First-principles data

## pseudobrookite-type TiSc2O5
derived from HSE06, and from the study of self-trapping (r2SCAN, with the carrier's self-interaction removed), with any spin-orbit correction results
computed bandgap with any SOC correction, minus the depth of the hole polaron level: 3.00 eV

## Zr3Ca2O8 [C2/m]
derived from HSE06, and from the study of self-trapping (r2SCAN, with the carrier's self-interaction removed), with any spin-orbit correction results
computed bandgap with any SOC correction, minus the depth of the hole polaron level: 3.24 eV